[RPBE//rev-vdW-DF2] adsorbed NH₃ + adsorbed I → adsorbed NH₂ + adsorbed HI on Si-terminated Mo₅Si₃(110): reaction barrier referenced to the separately adsorbed reactants = 1.97 eV
[RPBE//rev-vdW-DF2] reaction Al(dmap)I* → AlI* + dmap* on Al-terminated NiAl(100), dmap: 1-dimethylamino-2-propoxide (remark: the barrier may be far too high, as the path may not begin at the reactant's lowest pose; DFT didn't follow the whole path): activation energy from the adsorbed reactant = 0.69 eV
[r2SCAN molecular dynamics] AlN(101̄0):F,H (F on each top Al, H on each top N), recoil ejection of H from the surface, T = 0 K, cell area A = 0.93 nm², E_recoil = 5.507 eV, outward and ⊥ surface, H bound to 1 surface N, height −0.64 Å relative to the topmost atom, single trajectory: site-projected magnetic moment of the H (atomic spheres) at 1.79 fs = 0.00 μ_B, site-projected magnetic moment of the H (atomic spheres) at 4.32 fs = 0.23 μ_B, site-projected magnetic moment of the H (atomic spheres) at 8.34 fs = 0.32 μ_B, site-projected magnetic moment of the H (atomic spheres) at 14.13 fs = 0.36 μ_B, site-projected magnetic moment of the H (atomic spheres) at 21.44 fs = 0.37 μ_B
[HSE06-D3(BJ)//r2SCAN+rVV10] (111)-oriented germanium in which every top surface atom carries one H atom, etch step (*Ge)SiI3 + HF(g) → *GeH + SiI3F(g) (HF breaking the last Si-Ge back bond), 1.25 nm² slab model (remark: r2SCAN+rVV10 missed its lab check on barriers; a lower path may exist): energy barrier from the adsorbed reactants to the transition state = 2.15 eV, transition-state energy relative to the separated reactants = 1.94 eV, E(TS) − E(adsorbed products) = 2.54 eV
[rev-vdW-DF2//r2SCAN+rVV10] bare bixbyite Y2O3(111), reaction YCl3(THF)* + 3 H* (on O) → Y vacancy holding 3 H + YCl3(THF)(g) at a top Y atom (originally bonded to 5 O), 1.94 nm² cell (remark: not checked against measurements; a state may be metastable): E_des of the etch product = 5.96 eV
[r2SCAN+rVV10 on rev-vdW-DF2 geometries] pristine (111) facet of Al, ordered monolayer of the alcohol C8H18O (R-OH → RO* + ½ H2, R = octyl) (remark: this kind of calculation missed its lab check): surface coverage that minimizes the energy per molecule (out of 3.63, 4.15 and 4.84) = 3.63 molecules/nm²
[BEEF-vdW on rescaled rev-vdW-DF2 geometries] Co-doped Ru(101̄1) (one substitutional dopant, site 4.4 Å below the surface) (remark: the same calculation in rev-vdW-DF2 missed its lab check on pure metals; a lower magnetic state may have been missed): substitution energy relative to bulk Ru and ferromagnetic bulk Co = 0.40 eV
[ωB97M-V/C-PCM//B3LYP-D4] aqueous-phase hydrolysis of the Zr-O linkage by water in the Zr(OH)₃-OZr(OH)₃ cluster representing ZrO₂, +2 explicit H2O, pure H2O, hydrolysis (remark: this method missed its lab check; in ωB97M-V/SMD it lies below a neighboring minimum, so is no barrier from that side; includes the metal's uptake of water; the metal may hold too few waters; forms with a further bridge, which can be much lower, were left out): transition-state Gibbs energy with respect to the separated reactants (Zr–O scission, 25 °C) = -28.9 kJ/mol